First-principles data

Q: What does DD-PBE0 + transition-state theory with r2SCAN prefactors give for amorphous indium gallium tin oxide (In:Ga:Sn = 4:1:1 in atomic ratio) with interstitial hydrogen (155-atom model no. 5) (remark: a learned potential made the glass; the activation energy is too high, to judge by measurements on In-Ga-Zn oxides)?
A: The log10 of the defect diffusivity in cm²/s, charge +1, 100 °C is -20.4, the log10 of the defect diffusivity in cm²/s, charge +1, 200 °C is -16.3, the log10 of the defect diffusivity in cm²/s, charge +1, 300 °C is -13.6 and the log10 of the defect diffusivity in cm²/s, charge +1, 400 °C is -11.7.

Task: estimate the HISS + transition-state theory with r2SCAN prefactors result for O-vacancy defect in an a-Ga-Zn-O film composition of Ga:Zn = 2:1 (atomic) (168-atom model no. 6) (remark: a learned potential made the glass; not checked against measurements).
Answer: log10 defect diffusivity (cm²/s), 100 °C, EF at conduction band minimum, trapping at q = 0 -45.1 and log10 defect diffusivity (cm²/s), 200 °C, EF at conduction band minimum, trapping at q = 0 -35.8

Task: estimate the r2SCAN + transition-state theory result for oxygen vacancy (V_O) in low-density amorphous InGaZnO4 (ρ = 5.53 g/cm³) (168-atom model no. 3) (remark: a learned potential made the glass; not checked against measurements; corrected for the glass's own relaxation).
Answer: log10 defect diffusivity (cm²/s), 100 °C, EF at conduction band minimum, trapping at q = 0 -17.8, log10 defect diffusivity (cm²/s), 200 °C, EF at conduction band minimum, trapping at q = 0 -14.4, log10 defect diffusivity (cm²/s), 300 °C, EF at conduction band minimum, trapping at q = 0 -12.2 and log10 defect diffusivity (cm²/s), 400 °C, EF at conduction band minimum, trapping at q = 0 -10.7

Task: estimate the HSE06 (relaxed in HSE06) + transition-state theory with r2SCAN prefactors result for H_i in a-In-Mg-O (In:Mg = 5:1) (145-atom model no. 3) (remark: a learned potential made the glass; the activation energy is too high, to judge by measurements on In-Ga-Zn oxides).
Answer: log10 of the defect diffusivity in cm²/s, charge +1, 100 °C -18.4, log10 of the defect diffusivity in cm²/s, charge +1, 200 °C -14.8, log10 of the defect diffusivity in cm²/s, charge +1, 300 °C -12.4 and log10 of the defect diffusivity in cm²/s, charge +1, 400 °C -10.7

Q: What does r2SCAN + transition-state theory give for H_i in a-In-Ga-O (In:Ga = 1:5) (180-atom model no. 2) (remark: a learned potential made the glass; the activation energy is too high, to judge by measurements)?
A: The log10 of the defect diffusivity in cm²/s, charge +1, 100 °C is -19.1, the log10 of the defect diffusivity in cm²/s, charge +1, 200 °C is -15.4, the log10 of the defect diffusivity in cm²/s, charge +1, 300 °C is -13.0 and the log10 of the defect diffusivity in cm²/s, charge +1, 400 °C is -11.4.

Q: What does HSE06 + transition-state theory with r2SCAN prefactors give for amorphous indium gallium zinc oxide (In:Ga:Zn = 1:1:2 in atomic ratio) with interstitial hydrogen (162-atom model no. 4) (remark: a learned potential made the glass; the activation energy is too high, to judge by measurements)?
A: The log10 defect diffusivity (cm²/s), 400 °C, EF at conduction band minimum, trapping at q = -1 is -12.2.

Q: What does HSE06 + transition-state theory with r2SCAN prefactors give for H_i in a-In-Ga-O (In:Ga = 1:1) (180-atom model no. 4) (remark: a learned potential made the glass; the activation energy is too high, to judge by measurements)?
A: The log10 defect diffusivity (cm²/s), 100 °C, EF at conduction band minimum, trapping at q = -1 is -18.0 and the log10 defect diffusivity (cm²/s), 200 °C, EF at conduction band minimum, trapping at q = -1 is -14.4.

Q: What does HISS + transition-state theory with r2SCAN prefactors give for amorphous indium tungsten zinc oxide (In:W:Zn = 3:1:2 in atomic ratio) with interstitial hydrogen (155-atom model no. 3) (remark: a learned potential made the glass; the activation energy is too high, to judge by measurements on In-Ga-Zn oxides)?
A: The log10 of the defect diffusivity in cm²/s, charge +1, 100 °C is -18.9, the log10 of the defect diffusivity in cm²/s, charge +1, 200 °C is -15.1, the log10 of the defect diffusivity in cm²/s, charge +1, 300 °C is -12.7 and the log10 of the defect diffusivity in cm²/s, charge +1, 400 °C is -11.0.